- Pd4Sr2As2SbP [P4mm], +0.8% biaxial strain in the (100) plane: GGA-PBEsol density of electronic states g(E) within roughly 0.2 eV on either side of the Fermi level 0.434 states/eV per atom, strain energy 1.228 meV per atom, half-trace of the in-plane stress tensor (compression negative) 1.244 GPa
- BaAg2Ga [R-3m], +1.5% biaxial strain in the (0001) plane: GGA-PBEsol density of electronic states g(E) within roughly 0.2 eV on either side of the Fermi level 0.579 states/eV per atom, strain energy 4.123 meV per atom, half-trace of the in-plane stress tensor (compression negative) 1.630 GPa